Simulation summary

compound; symmetry; system; method; remark; principal ¹⁷⁷Hf hyperfine value (smallest in size) [MHz]; principal ¹⁷⁷Hf hyperfine value (middle in size) [MHz]; principal ¹⁷⁷Hf hyperfine value (largest in size) [MHz]
monoclinic HfO₂; P2₁/c; boron interstitial defect, charge -2, spin 1/2, about C1 symmetry, nucleus: Hf with 7 O at 2.02 to 2.40 Å and 1 B at 2.66 Å, 2.66 Å from the atom with the most spin; HSE06; "hardly checked against measurements for such a metal; this charge is never the stable one; the orbital term is left out, and may be large; the isotropic part lacks core polarization"; 28.0; 29.0; 34.7